First-principles data

At the r2SCAN-D4//ωB97X-D3(BJ) level, the gas-phase abstraction Pt(MeCp)(CH3)3 + H → Pt(MeCp)(CH2)(CH3)2 + H2 (remark: the same calculation in ωB97M-V missed its lab check on activation energies) shows an activation enthalpy at 298 K (from separated reactants, doublet path) of -3.1 kJ/mol.

According to PBEsol ΔSCF on r2SCAN+rVV10 geometries, a surface Ga atom (bonded to 3 O, and to C of the adsorbate; 1.0 Å below the adsorbate-free surface's top heavy atom) beside reacted GaMe3 (split into C2H6Ga (on O) and CH3 (on Ga)) on amorphous InGaZnO4 with a surface OH density of 6.9 nm⁻² (surface coverage 0.86 nm⁻²) (remark: its lab check passed, but had no case like this; one small patch, and a learned potential made the glass; the surface is metastable, as it has a lower form; its calibration, in a metal, may not carry over; other products may be lower) has a core-level Ga 2p3/2 binding energy (from the vacuum level of the adsorbate-free surface, calibrated to one measured line) of 1121.56 eV.

According to ωB97M-V//ωB97X-D3(BJ), dissociative electron capture by gaseous SiF3(OSiH3) to give SiF2(OSiH3) + F⁻ (remark: not checked against measurements) has a thermochemical threshold energy at 0 K of 3.73 eV.

At the TASK on r2SCAN geometries level, F-43m InP containing 6.1×10²⁰ cm⁻³ of C_P defects (3.12% of P sites) (periodic impurity array (q = 0), undoped r2SCAN+rVV10 latt. params., w/o SOC) (remark: the same calculation in HSE06 missed its lab check) shows a rise of the absorption edge (undoped host with as many holes in rigid bands) of 0.329 eV, an optical effective mass (undoped host with as many holes in rigid bands) of 0.497 m_e and a unscreened plasma energy (undoped host with as many holes in rigid bands) of 1.30 eV.

At the scalar-relativistic LDA level, the isolated neutral Ba–Os diatomic system (ΔE = E_pair − ΣE_atom, lowest electronic state identified) (remark: not checked against measurements; lacks spin-orbit coupling, which matters here) shows an interaction energy (2 Å apart) of -2.417 eV and an interaction energy (2.2 Å apart) of -3.822 eV.

At the HSE06 + a hydrogenic model with r2SCAN's band mass level, Sb_{Sn} in alpha-tin(II) oxide (P4/nmm, no. 129) (remark: an unsure finite-size correction; this method missed its lab check) shows a transition level above valence band (+1/0) of 0.33 eV and a transition level below conduction band (+1/0) of 0.01 eV.

According to LDA, polar orthorhombic (Pca21) HfO2 with Sr on 3.12% of the cation sites and compensating vacancies on 1.56% of the O sites ((001) film at 0% biaxial strain, one quasi-random Hf31SrO63 cell, lowest unconstrained path found for polarization reversal in 32 formula units) (remark: not checked against measurements) has a switching barrier of 35.3 meV per formula unit.

According to LAK on r2SCAN geometries, an O vacancy (charge +1; the missing O was bonded to 1 In, 1 Ga and 1 Zn; nearest metals Ga at 1.6 Å, In at 2.3 Å, Zn at 2.6 Å, Ga at 3.4 Å and Zn at 3.5 Å) in amorphous In-Ga-Zn oxide (In:Ga:Zn = 2:1:1) (remark: not checked against measurements; a learned potential made the glass; this form is never the stable one in HSE06) has a standard deviation of the whole ESR pattern from In, Ga and H hyperfine splittings of 78.9 mT, a standard deviation of the whole ESR pattern from In, Ga and H hyperfine splittings (without the nucleus that adds most) of 18.4 mT and a participation ratio of the spin (as a share of a cell of about 170 atoms) of 0.037.

At the vdW-DF2 level, PCl3 on the bare tungsten (110) surface (coverage 0.88 per nm², reacted: split into P (on W) and 3 × Cl (on W), 3 P-Cl bonds opened) (remark: the same calculation in r2SCAN+rVV10 missed its lab check; other products may be lower) shows a reactive adsorption energy from the gas (negative if exothermic) of -6.77 eV.

At the LAK on r2SCAN geometries level, a Ga atom (bonded to 4 O; 2.71 Å from the defect) at interstitial H (charge -1; as H on metal; nearest metals In at 1.8 Å, Ga at 2.2 Å, Ga at 2.7 Å, Zn at 3.1 Å and In at 3.1 Å) in amorphous indium gallium zinc oxide with an atomic ratio of In:Ga:Zn = 1:2:1 (remark: such values missed their lab check; a learned potential made the glass; usually not the lowest form at this charge) shows a quadrupole coupling C_Q of ⁷¹Ga of -22.6 MHz.

According to transition-state theory on PBEsol with r2SCAN+rVV10's prefactor, a single Cu adatom at a square-microfacet (A-type) step on the Ir(111) surface (remark: the same calculation in r2SCAN+rVV10 missed its lab check on barriers) has a rate per path of descending the step by a hop (25 °C) of 4.3e+08 s⁻¹, a rate per path of descending the step by a hop (100 °C) of 2.4e+09 s⁻¹, a rate per path of descending the step by a hop (250 °C) of 1.7e+10 s⁻¹ and a rate per path of descending the step by a hop (400 °C) of 5e+10 s⁻¹.

At the r2SCAN+rVV10 level, one Fe adatom on freestanding monolayer h-BN with a ring vacancy of six atoms whose 6 edge atoms each bear one H (at its adsorption site) shows a Bader charge of Fe of 0.24 e, a Hirshfeld moment of Fe of 3.80 μB, a net spin moment of 4 μB and a shortest Fe-B distance of 2.13 Å.

According to r2SCAN-D4//ωB97X-D3(BJ), gaseous In(MeCp)Me (name: methyl(methylcyclopentadienyl)indium) (remark: not checked against measurements) has a vertical ionization energy of 6.46 eV, an adiabatic ionization energy of 5.88 eV, a vertical electron affinity of 0.87 eV, an adiabatic electron affinity (the anion is rearranged) of 1.63 eV and an anion vertical detachment energy (the anion is rearranged) of 2.25 eV.

At the ωB97M-V without VV10//ωB97X-D3(BJ) level, gaseous TeCl(NCO) (name: chloro(isocyanato)tellurium) (remark: not checked against measurements) shows a mean static electronic polarizability of 10.9 Å³.

According to r²SCAN, NiAl (nickel monoaluminide) (Pm-3m, no. 221) (under uniaxial tension along [111], all other stress components relaxed) has a distance between the Ni-Al neighbours that the load stretches most (at 12.5% tensile strain) of 2.787 Å.

According to ωB97X-D3(BJ), gaseous HfCl3(NHtBu)⁺ (doublet, cation of: (tert-butylamido)trichlorohafnium) has a Hirshfeld charge on the Hf atom of 0.76 e, a least positive Hirshfeld charge on one Cl atom of -0.10 e, a most positive Hirshfeld charge on one Cl atom of -0.09 e, a Hirshfeld charge on the tert-butylamido ligand of 0.54 e, a Hirshfeld spin population on the Hf atom of 0.04 and a lowest Hirshfeld spin population on one Cl atom of 0.00.

At the r2SCAN on r2SCAN+rVV10 geometries level, a C atom (in CO; bonded to O, and to 2 Si of the surface) of reacted CO (inserted into a surface Si-Si bond) on Si(100)-(2×1), with one OH and one H on each dimer, and every OH on the same side of the row (coverage 0.85 per nm²) (remark: other products may be lower; less sure, as electrons probably drifted into a level that the hole pulls down) shows a Bader charge of C (with the core hole, counting its charge) of -0.67 e and an adsorbate's gain of Bader electrons with the core hole (which overstates the charge transfer) of 0.79.

According to transition-state theory on r2SCAN-D4//PBE0-D3(BJ) with Lindemann falloff, the gas-phase reaction Al(C2H5)2Cp → AlH(C2H5)Cp + C2H4 (remark: the same calculation in ωB97M-V missed its lab check on main-group rates) has a log10 of the rate constant in s⁻¹ (300 °C, in 100 Pa of N2) of -0.4.

According to PBEsol ΔSCF on r2SCAN+rVV10 geometries, a surface Hf atom (bonded to 6 O, and to Cl of the adsorbate; 1.5 Å below the adsorbate-free surface's top heavy atom) beside reacted HCl (split into Cl (on Hf) and H (on O)) on hydroxylated (-111) surface of monoclinic HfO2 with 2.3 terminal and 2.3 bridging OH groups per nm² (surface coverage 0.76 nm⁻²) (remark: its lab check passed, but had no case like this; its calibration, in a metal, may not carry over; other products may be lower; less sure for a transition metal in a compound) has a core-level Hf 4f7/2 binding energy (from the vacuum level of the adsorbate-free surface, calibrated to one measured line) of 21.05 eV.

According to a collision-limit estimate on r2SCAN-D4//PBE0-D3(BJ), the gas-phase reaction Ni(CO)3(N2) → Ni(CO)3 + N2 (remark: not checked against measurements) has a log10 of an upper bound on the high-pressure rate constant in s⁻¹ (200 °C) of 11.5, a log10 of an upper bound on the high-pressure rate constant in s⁻¹ (300 °C) of 12.4 and a log10 of an upper bound on the high-pressure rate constant in s⁻¹ (400 °C) of 13.1.

At the ωB97M-V//ωB97X-D3(BJ) level, gaseous GeMe3(O2CH) (name: (formato)trimethylgermane) shows a change in the cation's energy on relaxing from the neutral's geometry of -1.13 eV.

At the HSE level, an N DB with two Si back bonds near the Si3N4/Al0.25Ga0.75N interfaces on the polar faces (3.3 Å into the amorphous Si3N4 from interface 2, the N face, (000-1), of Al0.25Ga0.75N against Si3N4, total charge 0, reaction: N• + H2 → N-H + H) (remark: one path at one site in one model; the released atom ends up bonded, not free; an end point may not be fully relaxed; the reactants have a lower arrangement; not checked against measurements) shows an energy of the initial state relative to the neutral dangling bond alone and H2 in the gas of 0.59 eV.

At the harmonic transition-state theory on optB88-vdW//rev-vdW-DF2 level, the reaction BHOC(CH3)(CHC(CH3)(O))* → acac* + BH* on Co(0001) (acac: acetylacetonate) (remark: the same calculation in rev-vdW-DF2 missed its lab check on barriers) shows a log10 of the forward rate constant in s⁻¹ (200 °C) of 1.6, a log10 of the forward rate constant in s⁻¹ (300 °C) of 3.6, a log10 of the forward rate constant in s⁻¹ (400 °C) of 5.1 and a log10 of the backward rate constant in s⁻¹ (300 °C, per site at unit coverages) of 7.4.

According to r2SCAN+rVV10//rev-vdW-DF2, TaNF4_ad → TaF4_ad + N_ad on TaN(10-11) (ε phase, N termination) (remark: the same calculation in rev-vdW-DF2 missed its lab check; the saddle has no imaginary mode on a rigid slab; the barrier may be too low, as DFT didn't follow the whole path) has an activation barrier from the adsorbed reactant of 1.50 eV.

At the GGA-PBEsol level, perovskite-type SrTiO3 in which zirconium replaces 1 of the titanium atoms in 4 formula units (P4 phase in a (001) film epitaxially constrained to the SrVO3 lattice, referred to pseudocubic axes a ≤ b) (remark: not checked against measurements; for one orientation of the dopants) shows a lattice constant a of 3.811 Å, a lattice constant b of 3.811 Å, a lattice constant c of 4.096 Å, a volume per formula unit of 59.47 Å³ and a mean bond angle at the anions that join octahedra of 165.1 degrees.

At the HISS level, interstitial O atom in the vicinity of the a-Al2O3/a-InGaZn4O7 interface (on the a-InGaZn4O7 side, 2.5 Å from interface 2, bonds to In: 3 at charge 0, 3 at charge -2) (remark: one site in one model; a metastable level in HSE06; includes a wider rearrangement of the stack; not converged with the cell's size; the same calculation in HSE06 missed its lab check) shows a transition level above valence band of amorphous InGaZn4O7 (-1/-2) of 1.91 eV.

According to HSE06 on r2SCAN+rVV10 geometries, polar orthorhombic (Pca21) ZrO2 with Bi on 6.25% of the cation sites and compensating vacancies on 1.56% of the O sites (stress-free, one quasi-random Zr30Bi2O63 cell, lowest unconstrained path found for polarization reversal in 32 formula units) (remark: not checked against measurements) has a switching barrier of 32.4 meV per formula unit.

At the r2SCAN-D4//PBE0-D3(BJ) level, the gas-phase reaction InH2(SH) → InH2 + SH (remark: not checked against measurements) shows a bond dissociation enthalpy at 298 K of 323.7 kJ/mol.

According to transition-state theory on RPBE//r2SCAN+rVV10, the reaction SiH2Cl2(g) → SiH2Cl* + Cl* (dissociative adsorption) at the two atoms of one dimer (bare Si and bare Si) on H-terminated Si(001)-(2×1) apart from the reaction site, with one Sn atom in the nearest equivalent top-layer site not bonded to the reaction site (surface cell area 2.36 nm²) (remark: r2SCAN+rVV10 missed its lab check on barriers) has a log10 of the rate of crossing the barrier in s⁻¹ (from the gas at 1 Torr, per free site, 400 °C) of -1.0, a log10 of the rate of crossing the barrier in s⁻¹ (from the gas at 1 Torr, per free site, 600 °C) of -0.4, a log10 of the rate of crossing the barrier in s⁻¹ (from the gas at 1 Torr, per free site, 800 °C) of 0.0 and a log10 of the rate of crossing the barrier in s⁻¹ (from the gas at 1 Torr, per free site, 1000 °C) of 0.3.

According to GGA-PBEsol, rock salt Ga0.75Sc0.25N with B on 4.17% of the cation sites (stress-free, one quasi-random Ga34Sc12B2N48 cell) (remark: the same calculation in r2SCAN+rVV10 missed its lab check) has an energy relative to the wurtzite phase of 428.1 meV per formula unit.

According to ωB97X-D3(BJ), the gas-phase oxidative-addition pathway from Rh(CH2CHCH2)(CO) + NH3 to RhH(CH2CHCH2)(NH2)(CO) has a Hirshfeld charge on the Rh in the first reactant of 0.19 e, a N-H distance (reacting bond in the second reactant) of 1.01 Å, a N-H Mayer bond order (reacting bond in the second reactant) of 1.00 and a Hirshfeld charge on the N in the second reactant of -0.33 e.

At the optB88-vdW//PBE0-D3(BJ) level, the gas-phase reaction CoF2 → CoF + F shows a reaction enthalpy at 298 K of 524.1 kJ/mol.